Computed values

When the added Ir atom (originally bonded to 3 Ir) on Ir(111) + adatom (1.59 nm² cell) is calculated with r²SCAN+rVV10, the q_Bader(Ir) is -0.07 e and the minimum bond length of the Ir atom to the surface is 2.47 Å.

We ran DFT (r2SCAN) on an iridium-for-indium substitution in c-indium oxide (on the 8a site with 6 O neighbours at a mean 2.18 Å) and found that its Bader charge of the Ir atom in charge state +3 is 2.24 e, its Bader charge of the Ir atom in charge state +2 is 2.06 e, its Bader charge of the Ir atom in charge state +1 is 1.80 e and its Bader charge of the Ir atom in charge state 0 is 1.46 e.